HSE06 gives interstitial C near the interface of SiO2 on 4H-SiC(1-100) (0.6 Å into the amorphous SiO2 from interface 2, bonded to 1 O + 1 Si at charge +2, bonded to 3 Si at charge -2) (remark: one site in one model; includes a wider rearrangement of the stack; this method missed its lab check) an effective correlation energy U (charge 0) of 2.17 eV.

r²SCAN gives manganese at an interstitial site in NbC [Fm-3m, no. 225] (remark: not checked against measurements) a solution energy (against bulk Mn) of 4.94 eV.

r2SCAN-D4//ωB97X-D3(BJ) gives gaseous Se(NHMe)(NEtMe) (name: (ethylmethylamido)(methylamido)selenium) (remark: not checked against measurements) a vertical ionization energy of 7.78 eV.

DD-PBE0 on HSE06 geometries predicts that the hydrogen-fluorine pair (H_i–F_O) in cubic Y2O3 [Ia-3, no. 206] (-1 charge state, S = 1/2, symmetry close to C1) has a net spin on all the F atoms of 0.00 electrons, a net spin on all the H atoms of 0.00 electrons, a net spin on all the O atoms of 0.37 electrons and a net spin on all the Y atoms of 0.62 electrons.

r²SCAN gives interstitial N in HfZrO4 [Pc] (net spin 1 μB at charge +2 and 0 μB at charge +1, in a metastable form at charge +1) (remark: this method missed its lab check) a transition level above valence band (+2/+1) of 0.79 eV and a transition level below conduction band (+2/+1) of 3.68 eV.

LDA on r2SCAN+rVV10 geometries gives a Pca2_1 HfO2 (010) slab in vacuum (6 cation layers) (polar axis c, 2×1 cell, bare, doped with 2 Gd for Hf and 1 O vacancy per 53 Å² cell, dopants in the outermost cation layer at the face with the higher vacuum level before doping) (remark: the same calculation in r2SCAN+rVV10 missed its lab check; includes the doped film's leaving its phase with the dopants in the middle) a segregation energy from the film's middle (negative if favorable) of 0.164 eV per Gd.

r2SCAN+rVV10 gives the (10-10) surface of α (corundum, R-3c) Ga2O3 (with water at a chemical potential of -1.0 eV from a free molecule's energy at 0 K, lowest termination found) (remark: this method missed its lab check) a surface energy of 1.19 J/m².

harmonic transition-state theory on r2SCAN+rVV10//rev-vdW-DF2 predicts that the reaction COH* → OH* + C* on Al-terminated NiAl(100) (remark: the same calculation in rev-vdW-DF2 missed its lab check on barriers; the saddle has no imaginary mode on a rigid slab) has a log10 of the forward rate constant in s⁻¹ (200 °C) of 9.7, a log10 of the forward rate constant in s⁻¹ (300 °C) of 10.1, a log10 of the forward rate constant in s⁻¹ (400 °C) of 10.4 and a log10 of the backward rate constant in s⁻¹ (300 °C, per site at unit coverages) of -14.4.

LAK on r2SCAN geometries gives an O atom (bonded to 1 In and 2 Ga; 3.27 Å from the defect) at an O vacancy with one H 3.9 Å away (charge -1; as H on metal; the missing O was bonded to 2 Ga and 1 Zn; the metals nearest to the vacant site are Ga at 1.3 Å, Ga at 2.1 Å, In at 2.1 Å, Ga at 3.3 Å and Ga at 3.4 Å) in amorphous oxide with a metal composition of In:Ga:Zn = 1:2:1 (remark: such values missed their lab check; a learned potential made the glass; metals trap two of the electrons, and in HSE06 such forms are almost never as stable as charge +1) a quadrupole coupling C_Q of ¹⁷O of 5.85 MHz.

r2SCAN+rVV10 predicts that S on O's site near the interface of amorphous HfO2 on monolayer MoS2 (0.9 Å into the amorphous HfO2 from interface 2, at a site bonded to 3 Hf) (remark: one site in one model; a nearby site is lower; a lower state of another sort isn't counted; includes a wider rearrangement of the stack; the same calculation in HSE06 missed its lab check) has an effective correlation energy U (charge +1) of -0.79 eV.

PBEsol on r2SCAN geometries predicts that the recoil ejection of HfF from the surface of fluorinated monoclinic HfO2(-111), with 18.3 F per nm², then modified (O replaced by 2 F: 2.3 per nm²) (collective outward-normal kick to HfF, 4 Hf-F and 1 Hf-O surface bonds, Hf 2.01 Å below the highest atom, 1.31 nm² cell, 0 K) (remark: not checked against measurements) has a frozen-atom removal energy (to take neutral HfF far away with every atom frozen) of 20.26 eV.

PBE0-D3(BJ)/SMD//B3LYP-D4 with no outer waters predicts that the aqueous conversion of [TiCl2(OH)(H2O)3] (octahedral, doublet) to [TiCl2(OH)(H2O)2] (trigonal bipyramidal, doublet) (balancing H2O in the liquid state) (remark: not checked against measurements) has a standard Gibbs energy change at 25 °C of 7.7 kJ/mol.

r2SCAN with semicore states gives an O atom (bonded to 3 Ga at 1.85 to 1.89 Å) in amorphous Ga-Zn-O with Ga:Zn = 2:1 (pristine, quenched model 5) (remark: such values missed their lab check; a learned potential made the glass) a quadrupole coupling C_Q of ¹⁷O of 6.29 MHz.

RPBE//rev-vdW-DF2 gives the reaction Sc(Me-amd)3(g) + 13/2 SiCl4(g) → ScSi(s) + 11/2 SiCl2(g) + 3 C2H2(g) + 6 HCN(g) + 15 HCl(g) (Me-amd: N,N'-dimethylacetamidinate) (remark: this method missed its lab check, putting depositions too far uphill) an electronic reaction energy of 35.69 eV, a reaction free energy with each gas at 1 bar (200 °C) of 16.84 eV, a reaction free energy with each gas at 1 bar (300 °C) of 13.45 eV and a reaction free energy with each gas at 1 bar (400 °C) of 10.05 eV.

r2SCAN+rVV10 gives polar orthorhombic (Pca21) Hf0.5Zr0.5O2 with Ba on 3.12% of the cation sites and compensating vacancies on 1.56% of the O sites ((001) film at +2% biaxial strain, one quasi-random Zr16Hf15BaO63 cell, uniform polarization reversal with the polar and spacer layers swapping roles) a volume per cation site (at the transition state) of 35.04 Å³ and a calculated band gap (at the transition state) of 4.10 eV.

r2SCAN+rVV10 predicts that an N atom (bonded to 2 C, and to In of the surface) of intact adsorbed pyridine on clean (110)-oriented InP surface (adsorption density 0.68 nm⁻²) has a bond length N-C of 1.34 Å, a bond length N-In (to the surface) of 2.31 Å and a height above the adsorbate-free surface's top heavy atom of 1.5 Å.